{"compound": "SnSi₂", "space_group": "P3m1", "system": "neutral silicon-on-tin antisite defect (site 2 of 4), 36-site supercell, μ_Sn at the Sn-rich limit", "method": "PET-OMat-S (machine-learned potential)", "E_f [eV]": -0.45}